| Crystal | Space group | Theory | Remark | Result |
|---|---|---|---|---|
| Be4Te3O | Amm2 | PBEsol | doubtful: the cell and its end members may not have kept one structure | ΔH_mix relative to BeO (P42/mnm) and BeTe (P42/mnm) 380.6 meV/atom |
| Mg4Ra2Se3S3 | C2 | PBEsol | - | static dielectric constant 15.1 |